formula	case	method	remark	result
amorphous Si3N4 with 4.3 F and 4.3 NH per nm²	etch step (*N)2SiF2 + H2O(g) → (*N)SiF2(OH) + *NH (H2O breaking the Si-N back bond; once the site has reacted with 1 HF), 1.16 nm² cell, Si site starting with 1.58 and 1.58 Å bonds to F and 1.73 and 1.74 Å bonds to N	RPBE//r2SCAN+rVV10	not checked against measurements; its edge-sharing tetrahedra may be unusually reactive; one patch of a glass that a learned potential made; one site of one small amorphous model; the surface is metastable, as it has a lower form	reaction energy with the separated reactants as the zero of energy -0.26 eV
an isolated pair of neutral Be and Ne atoms	lowest electronic state found, positive if the Ne end is positive	scalar-relativistic r2SCAN	-	dipole at 0.6 Å internuclear separation 3.94 D; dipole at 0.7 Å internuclear separation 3.95 D; dipole at 0.8 Å internuclear separation 3.97 D; dipole at 0.9 Å internuclear separation 3.99 D; dipole at 1 Å internuclear separation 4.01 D; dipole at 1.1 Å internuclear separation 4.00 D
3L WSe2/MoSe2/WSe2 (AbA BcB CaC, bottom → top)	site letters run upward, cations lowercase and anions uppercase, layers constrained to equal in-plane lattice constants	rev-vdW-DF2	not checked against measurements	a-axis lattice constant 3.297 angstrom; Eb per interface 22.54 meV/Å²; potential step (top vacuum minus bottom vacuum) -107.9 mV; vertical electric polarisation P_2D (upwards taken as positive) -0.955 pC/m
ligand redistribution HfF4(g) + AlH(CH3)2(g) → HfHF3(g) + Al(CH3)2F(g)	-	PW6B95-D3(BJ)//ωB97X-D3(BJ)	not checked against measurements	enthalpy of reaction at 298 K 17.9 kJ/mol
clean Si0.5Ge0.5(001)-2×1, strained to the lattice of Si (−2.0%)	reaction SiH2Cl2(g) → SiHCl2* + H* (dissociative adsorption; SiHCl2 goes to the Si atom and H to the Ge atom) at the two atoms of one dimer (bare Si and bare Ge), 2.36 nm² cell	transition-state theory on r2SCAN+rVV10	this method missed its lab check on barriers; one random arrangement of the alloy	base-10 logarithm of the rate constant (s⁻¹) at 800 °C, with the adsorbed state as the initial state 10.0; base-10 logarithm of the rate constant (s⁻¹) at 1000 °C, with the adsorbed state as the initial state 10.3
pristine C54-TiSi2(001)	reaction Ru(tmm)(CO)3 → Ru(tmm)(CO)2* + CO* (Ru(tmm)(CO)3 = tricarbonyl(trimethylenemethane)ruthenium) at a full inhibitor layer of 3-hexyne (bound by hexyne → C6H9* + H*; 2.6 per nm²), lateral cell area: 1.57 nm²	optB88-vdW//r2SCAN+rVV10	not checked against measurements; an unconfirmed saddle; the slab has a lower form	transition-state energy relative to the separated reactants 0.86 eV; activation energy Ea referenced to the adsorbed state 1.39 eV; transition-state energy difference between the inhibited and uninhibited surfaces (inhibited − uninhibited, each at its best site) 3.04 eV
isolated slab with 6 metal-atom layers built from bulk ferroelectric Pca21 Hf0.5Zr0.5O2 in the (101) orientation	polar axis: c, ordering: alternate Hf and Zr planes, adsorbates per 37 Å²: 1 OH⁻ on positive face, 1 H⁺ on negative face	HSE06 on r2SCAN+rVV10 geometries	not checked against measurements	surface energy γ (mean of both faces, relative to the crystal and free H2O at 0 K) 1.20 J m⁻²; E_rel w.r.t. monoclinic P21/c bulk and H2O(g) at 0 K 524.0 meV per cation; parent bulk phase energy with the monoclinic (P21/c) bulk set to zero 66.5 meV per cation; H2O adsorption energy per pair of charges placed on the faces, relative to the clean slab (negative if exothermic) -2.330 eV
amorphous oxide of In and Ga in the atomic ratio 1:5	O atom (neighbours Ga at 1.88 Å (which has 4 O), Ga at 1.95 Å (6 O), In at 2.08 Å (5 O); H at 2.21 Å; 2.21 Å from the defect) at an O vacancy holding two H (charge +1; as two H on metals; the missing O was bonded to 1 In and 3 Ga; nearest metals Ga at 2.1 Å, Ga at 2.3 Å, In at 2.3 Å, Ga at 2.9 Å and In at 3.6 Å)	LAK on r2SCAN geometries	a learned potential made the glass; the structure isn't a minimum in HSE06; this form is never the stable one in HSE06	s-projected atomic spin population (PAW sphere) 0.004 electrons; p contribution to the atom's net spin in its projector augmented-wave (PAW) sphere 0.100 electrons
a free-standing (001) film of 6 cation layers cut from polar orthorhombic (Pca21) ZrO2	polar axis c, 1×2 cell, with 3 × (F⁻ added on the positive face and O replaced by F on the negative face) per 53 Å² cell	r2SCAN+rVV10	not checked against measurements	Δd_1,2/d_bulk (cation layers counted from the positive-polarization face) -0.2 %; Δd_2,3/d_bulk (cation layers counted from the positive-polarization face) 0.1 %; Δd_3,4/d_bulk (cation layers counted from the positive-polarization face) 0.1 %; Δd_4,5/d_bulk (cation layers counted from the positive-polarization face) 0.5 %; Δd_5,6/d_bulk (cation layers counted from the positive-polarization face) 0.4 %
gadolinium- and germanium-doped Pca2_1 Hf0.5Zr0.5O2 with the two dopants on 12.5% and 6.25% of the cation sites respectively and 3.12% of the O sites vacant for charge compensation	stress-free, one Hf13Zr13Gd4Ge2O62 SQS, monodomain, 1 = long axis, 3 = polarization direction with fluorite as the nonpolar reference	DFT (LDA)	not checked against measurements	piezoelectric charge constant d33 -2.7 pm/V; piezoelectric charge constant d31 4.2 pm/V; piezoelectric charge constant d32 -2.0 pm/V; piezoelectric charge constant d15 12.8 pm/V; piezoelectric charge constant d24 17.3 pm/V; piezoelectric strain coefficient d33,f of a laterally clamped film, along c -1.97 pm/V
amorphous In2O3 containing an O_i defect	charge -2, as an oxide ion, with O bonded to In at 2.15 Å, In at 2.17 Å, In at 2.24 Å, In at 2.26 Å	DFT-r2SCAN	a learned potential made the glass	largest harmonic vibrational wavenumber with only the defect atoms free to move 504 cm-1; Bader effective charge of that O -1.30 e
aqueous cleavage of the Si-H bond of SiH(SiH3)2-H (a cluster model of silicon) by two HF	associative route in 1 M pre-associated etchant with 3 extra explicit solvent waters	ωB97M-V/SMD//B3LYP-D4	this method missed its lab check; in ωB97M-V/SMD it lies below a neighboring minimum, so is no barrier from that side	Gibbs free energy of TS2 (Si–H bond cleavage with H transfer) relative to the separated reactants at 25 °C 91.0 kJ/mol